First-principles data

Crystal  System  Method  Result
the second intermediate in the aqueous cleavage of the Zr-O bond of Zr(OH)F2-OZr(OH)3 (a cluster model of ZrO2) by HF2⁻  3 further explicit waters, etchant at 1 mol/L, a path on which the metal first binds the new group; at this point: with the bond whole and a new group other than water on the metal  B3LYP-D4/C-PCM  Zr–O_LG distance (LG: leaving group) 2.172 Å
second transition state for breaking the Zr-O bond between Zr(OSiH3)2(OH) and OSiH3 with HCl in water, in a cluster model of zirconium silicate  3 further explicit waters, etchant at 1 mol/L, its parts already together, a path on which the metal first binds the new group; at this point: 3 H transfers  B3LYP-D4/C-PCM  Zr–O_LG distance (LG: leaving group) 2.136 Å; imaginary-mode frequency νi (magnitude) 540 cm^-1
the second transition state in the aqueous cleavage of the Zr-O bond of Zr(OH)3-OZr(OH)3 (a cluster model of ZrO2) by HF2⁻  2 further explicit waters, etchant at 1 mol/L, a path on which the metal first binds the new group; at this point: Zr-F forms  B3LYP-D4/C-PCM  Zr–O_LG distance (LG: leaving group) 1.928 Å; imaginary-mode frequency νi (magnitude) 87 cm^-1; internuclear distance of the nascent Zr–F bond 3.088 Å; angle between the forming bond and the leaving-group bond 79 deg
second transition state in the aqueous cleavage of the Zr-O bond of Zr(OH)3-OZr(OH)3 (a cluster model of ZrO2) by oxalic acid  3 further explicit waters, etchant at 1 mol/L, a path on which the metal first binds the new group; at this point: Zr-O forms  B3LYP-D4/C-PCM  Zr–O_LG distance (LG: leaving group) 2.135 Å; imaginary-mode frequency νi (magnitude) 98 cm^-1; internuclear distance of the nascent Zr–O bond 3.159 Å; angle between the forming bond and the leaving-group bond 64 deg